{"formula": "intermetallic TiNb₂Ru₃", "sg": "P3̄m1", "case": "(101̄0) surface, 3.8 Å film", "xc": "HISS", "vacuum work function [eV]": 3.93}
{"formula": "TaCu2Al", "sg": "P4/mmm", "case": "(110) surface, 8.1 Å film", "xc": "HSE", "vacuum work function [eV]": 4.35}
{"formula": "intermetallic MgLaAu₂Zn₂", "sg": "P3̄m1", "case": "(101̄0) surface, 15.5 Å film", "xc": "GGA-PBEsol", "vacuum work function [eV]": 4.24}
{"formula": "intermetallic Nb₂RuAl₃", "sg": "P6₃/mmc", "case": "(101̄0) surface, 8.9 Å film", "xc": "HSE", "vacuum work function [eV]": 4.05}
{"formula": "intermetallic Zr₄CoGa", "sg": "P4/mcc", "case": "(110) surface, 9.2 Å film", "xc": "r2SCAN+rVV10", "vacuum work function [eV]": 3.31}
{"formula": "intermetallic Ta₄Mo", "case": "(001)-cut slab, about 8 Å thick ({100} on the underlying cubic axes)", "xc": "r²SCAN", "vacuum work function [eV]": 4.04}
{"formula": "intermetallic HfFe₆Sn₆", "sg": "P6/mmm", "case": "(101̄1) surface, 4.1 Å film", "xc": "mBEEF", "remark": "not the ground state", "vacuum work function [eV]": 4.69}
{"formula": "intermetallic Ta₇Cr₆", "sg": "R3̄m", "case": "(101̄1) surface, 12.6 Å film", "xc": "r²SCAN", "vacuum work function [eV]": 4.14}
{"formula": "RbSmC₂O₆", "sg": "C2/c", "case": "(001) surface, 6.7 Å film", "xc": "GGA-PBEsol", "vacuum work function [eV]": 5.41}
{"formula": "intermetallic BaGa₃", "case": "(101̄1)-cut slab, about 7 Å thick, with Sn for the outermost Ga", "xc": "SOGGA", "vacuum work function [eV]": 3.48}
{"formula": "intermetallic ScRu₂Ga₂", "sg": "P4/mbm", "case": "(100) surface, 3.5 Å film", "xc": "r²SCAN", "vacuum work function [eV]": 4.30}
{"formula": "intermetallic TiAu₄", "sg": "I4/m", "case": "(100) surface, 12.9 Å film", "xc": "r²SCAN", "vacuum work function [eV]": 5.04}
{"formula": "NbGeTe₄", "sg": "Cmc2₁", "case": "2D sheet, 2 layers", "xc": "rVV10", "vacuum work function [eV]": 4.63}
{"formula": "Cs2VF4", "sg": "I4/mmm", "case": "(001) surface, 7.3 Å film", "xc": "vdW-DF2", "remark": "not the ground state", "vacuum work function [eV]": 1.84}
{"formula": "intermetallic Ni₂Al₅", "sg": "C2/c", "case": "(001) surface, 13.2 Å film", "xc": "HSE03", "vacuum work function [eV]": 4.44}
{"formula": "intermetallic WPt₅", "sg": "Cmmm", "case": "(010) surface, 17.6 Å film", "xc": "GGA-PBEsol", "vacuum work function [eV]": 5.23}
{"formula": "manganese iron fluoride MnFe₂F₈", "sg": "I4̄2m", "case": "(110) surface, 10.0 Å film", "xc": "GGA-PBEsol", "remark": "not the ground state", "vacuum work function [eV]": 6.60}
{"formula": "intermetallic RhCu₂", "sg": "P3̄m1", "case": "(0001) surface, 18.8 Å film", "xc": "BLYP", "vacuum work function [eV]": 4.68}
{"formula": "intermetallic PdSn", "sg": "P6₃/mmc", "case": "(101̄0) surface, 3.5 Å film", "xc": "GGA-PBEsol", "vacuum work function [eV]": 4.49}
{"formula": "intermetallic CaMgIn", "sg": "P4/nmm", "case": "(100) surface, 8.9 Å film", "xc": "HISS", "vacuum work function [eV]": 3.24}
{"formula": "uranium iron silicide UFe₂Si₂", "sg": "I4/mmm", "case": "(100) surface, 3.9 Å film", "xc": "LDA", "remark": "doubtful", "vacuum work function [eV]": 4.59}
{"formula": "TiRh", "sg": "Cmcm", "case": "(010) surface, 9.3 Å film", "xc": "r²SCAN", "vacuum work function [eV]": 4.16}
{"formula": "tungsten molybdenum silicide WMo₂Si₆", "sg": "Fmmm", "case": "(001) surface, 13.6 Å film", "xc": "rev-vdW-DF2", "vacuum work function [eV]": 4.56}
{"formula": "indium bismuth telluride InBi₃Te₄", "sg": "I4/mmm", "case": "(100) surface, 12.8 Å film", "xc": "GGA-PBEsol", "vacuum work function [eV]": 4.11}
{"formula": "SrNiGeN", "sg": "P4/nmm", "case": "(100) surface, 3.8 Å film", "xc": "HSE", "remark": "doubtful", "vacuum work function [eV]": 2.64}
{"formula": "cerium osmium silicide CeOsSi₃", "sg": "I4mm", "case": "(100) surface, 6.2 Å film", "xc": "r2SCAN+rVV10", "vacuum work function [eV]": 4.27}
{"formula": "Cs₂TaF₂Br₄", "sg": "C2/m", "case": "(110) surface, 6.1 Å film", "xc": "GGA-PBEsol", "vacuum work function [eV]": 3.31}
{"formula": "intermetallic Ba₂LaRh", "sg": "P4/nmm", "case": "(100) surface, 6.1 Å film", "xc": "HISS+SOC", "vacuum work function [eV]": 2.47}
{"formula": "intermetallic Ni₄Cu₃Al", "sg": "I4/mmm", "case": "(100) surface, 9.0 Å film", "xc": "HSE", "vacuum work function [eV]": 4.68}
{"formula": "palladium copper germanide Pd₆Cu₅Ge", "sg": "Cmmm", "case": "(010) surface, 6.3 Å film", "xc": "r2SCAN+D3(BJ)-ATM", "vacuum work function [eV]": 4.80}
{"formula": "AgAl3", "sg": "P4/nmm", "case": "(110) surface, 10.2 Å film", "xc": "GGA-PBEsol", "vacuum work function [eV]": 4.48}
{"formula": "niobium selenide Nb₂Se₃", "sg": "P3m1", "case": "2D sheet, 3 layers", "xc": "optB88-vdW", "remark": "doubtful", "vacuum work function [eV]": 5.39}